When hexagonal tungsten disilicide (space group P6222) (-0.5% [1-100] uniaxial strain) is calculated with MACE-MPA-0 (machine-learned potential), the frequency of the lowest Γ-point optical mode (negative values denote imaginary frequencies) is 122.1 cm⁻¹.
When PtAl3 (space group Pm-3m) is calculated with PET-OMAD-S (machine-learned potential), the cell volume per atom is 14.7 Å³ per atom.